Calculated properties

AlGaSb2(001)–Nb3Ga2 interface
functional: r2SCAN with HSE06 band edges
remark: this method failed its lab check
n-SBH: 0.65 eV
p-SBH: 0.20 eV

I-42d CdSiAs2(110)/I-42d MgGeP2(110) heterostructure
functional: r2SCAN+rVV10 with HSE06 band edges
remark: not checked against measurements
valence band lineup (film measured from the substrate): 0.65 eV
conduction band lineup (film measured from the substrate): 0.02 eV